Computed values

When SrCaSi (space group P4/nmm) is calculated with r²SCAN + spin-orbit coupling, the hole-band spin splitting is 0.00 meV, the valence-band spin-splitting constant is 0.00 eV Å, the conduction band spin-splitting energy is 0.00 meV and the conduction-band spin-splitting coefficient α is 0.00 eV Å.

We ran DFT-r2SCAN on Mn2Co2Ir2AlSi (space group P-4m2) and found that its DOS(EF) (with SOC) is 0.32 per eV per atom and its atomization energy per atom with SOC is 5.18 eV atom⁻¹.

When La3Pt4Si4 (space group Immm) is calculated with DFT-r2SCAN, the elastic stiffness constant C11 is 198 GPa, the elastic stiffness constant C12 is 76.9 GPa, the elastic stiffness constant C13 is 113 GPa, the elastic stiffness constant C22 is 163 GPa, the elastic stiffness constant C23 is 100 GPa and the elastic stiffness constant C33 is 209 GPa.

We ran DFT-r2SCAN on monoclinic Ca₂C₂At (space group C2/c, no. 15) and found that its ε″ (interband, 3 eV) is 1.6 and its ε″ (interband, 5 eV) is 3.6.